First-principles data

[HSE06 on r2SCAN geometries] amorphous multicomponent oxide with In, Ga and Zn cations in a mole ratio of 2:1:1, In atom (bonded to 6 O at 2.11 to 2.44 Å) (the higher in coupling of 2 such), non-defective cell, melt-quench realization 4 (remark: such values missed their lab check, which had only other elements; a learned potential made the glass): quadrupole coupling constant C_Q of ¹¹⁵In = 57 MHz
[r²SCAN] InGaZnO4 in a low-density amorphous state at 5.53 g/cm³, In atom (bonded to 5 O; 3.29 Å from the defect) at an O vacancy (charge +2; the missing O was bonded to 2 Ga and 3 Zn; nearest metals Zn at 2.1 Å, Ga at 2.2 Å, Zn at 2.4 Å, Zn at 2.4 Å and Ga at 2.8 Å) (remark: such values missed their lab check, which had only other elements; a learned potential made the glass; includes a lasting rearrangement of the glass): quadrupole coupling constant C_Q of ¹¹⁵In = 185 MHz, quadrupole asymmetry parameter η = 0.86
[HSE06 on r2SCAN geometries] a-In-Zn-O (cation ratio In:Zn = 1:1), In atom (bonded to 5 O; 2.74 Å from the defect) at an O vacancy holding two H (charge 0; as two H on metals; the missing O was bonded to 3 In and 1 Zn; nearest metals Zn at 1.9 Å, In at 2.1 Å, In at 2.2 Å, In at 2.7 Å and Zn at 3.2 Å) (remark: such values missed their lab check, which had only other elements; a learned potential made the glass): quadrupole coupling constant C_Q of ¹¹⁵In = -330 MHz
[LAK on r2SCAN geometries] amorphous multicomponent oxide with In, Ga and Zn cations in a mole ratio of 10:1:1, In atom (bonded to 4 O; to 5 O without the defect; 2.33 Å from the defect) at an O vacancy holding two H (charge +2; as one H on metal and a hydroxyl; the missing O was bonded to 3 In; nearest metals In at 1.8 Å, In at 2.3 Å, In at 2.3 Å, In at 3.2 Å and In at 3.6 Å) (remark: such values missed their lab check, which had only other elements; a learned potential made the glass): quadrupole coupling constant C_Q of ¹¹⁵In = -280 MHz
[LAK on r2SCAN geometries] amorphous In-Ga-Zn oxide (In:Ga:Zn = 2:3:1), In atom (bonded to 6 O; 2.73 Å from the defect) at interstitial H (charge +1; as a hydroxyl; nearest metals Ga at 2.4 Å, Ga at 2.7 Å, In at 2.7 Å, Zn at 2.8 Å and Ga at 2.9 Å) (remark: such values missed their lab check, which had only other elements; a learned potential made the glass): quadrupole coupling constant C_Q of ¹¹⁵In = 150 MHz
[LAK on r2SCAN geometries] a-In-Ga-O (cation ratio In:Ga = 1:1), In atom (bonded to 6 O; to 5 O without the defect; 3.34 Å from the defect) at an O vacancy holding one H (charge +1; as H on metal; the missing O was bonded to 3 In and 1 Ga; nearest metals Ga at 1.8 Å, In at 2.3 Å, In at 2.4 Å, Ga at 3.2 Å and In at 3.3 Å) (remark: such values missed their lab check, which had only other elements; a learned potential made the glass): quadrupole coupling constant C_Q of ¹¹⁵In = 278 MHz
[LAK on r2SCAN geometries] amorphous In2O3, In atom (with a share of the trapped electrons; neighbours O at 2.16, 2.19, 2.24, 2.28 and 2.36 Å; nearest metal In at 3.07 Å; 1.8 Å from the defect) at an O vacancy (charge 0; the missing O was bonded to 4 In; nearest metals In at 1.6 Å, In at 1.8 Å, In at 2.4 Å, In at 2.5 Å and In at 3.7 Å) (remark: such values missed their lab check, which had only other elements; a learned potential made the glass): quadrupole coupling constant C_Q of ¹¹⁵In = 141 MHz, quadrupole asymmetry parameter η = 0.75
[r²SCAN] amorphous multicomponent oxide with In, Ga and Zn cations in a mole ratio of 5:1:3, In atom (bonded to 5 O at 2.11 to 2.17 Å), non-defective cell, melt-quench realization 1 (remark: such values missed their lab check, which had only other elements; a learned potential made the glass): quadrupole coupling constant C_Q of ¹¹⁵In = 139 MHz, quadrupole asymmetry parameter η = 0.83
[LAK on r2SCAN geometries] amorphous In-Ga oxide (In:Ga = 3:1), In atom (with a share of the trapped electrons; neighbours O at 2.07, 2.09, 2.09 and 2.31 Å; nearest metal Ga at 2.79 Å; 1.86 Å from the defect) at an O vacancy (charge 0; the missing O was bonded to 3 In and 1 Ga; nearest metals Ga at 1.6 Å, In at 1.9 Å, In at 2.4 Å, In at 2.5 Å and In at 3.7 Å) (remark: such values missed their lab check, which had only other elements; a learned potential made the glass): quadrupole coupling constant C_Q of ¹¹⁵In = 181 MHz, quadrupole asymmetry parameter η = 0.26
[r²SCAN] amorphous multicomponent oxide with In, Ga and Zn cations in a mole ratio of 4:2:3, In atom (bonded to 5 O; to 6 O without the defect; 3.96 Å from the defect) at an O vacancy (charge 0; the missing O was bonded to 1 In and 2 Ga; nearest metals Ga at 1.5 Å, In at 1.7 Å, Ga at 2.9 Å, In at 3.0 Å and Zn at 3.2 Å) (remark: such values missed their lab check, which had only other elements; a learned potential made the glass): quadrupole coupling constant C_Q of ¹¹⁵In = -286 MHz, quadrupole asymmetry parameter η = 0.78
[HSE06 on r2SCAN geometries] amorphous multicomponent oxide with In, Ga and Zn cations in a mole ratio of 3:1:1, In atom (bonded to 6 O; 3.67 Å from the defect) at interstitial H (charge -1; as H on metal; nearest metals In at 1.8 Å, Ga at 1.8 Å, In at 3.1 Å, Ga at 3.1 Å and In at 3.4 Å) (remark: such values missed their lab check, which had only other elements; a learned potential made the glass; usually not the lowest form at this charge; the sign means little, as η is near 1): quadrupole coupling constant C_Q of ¹¹⁵In = 180 MHz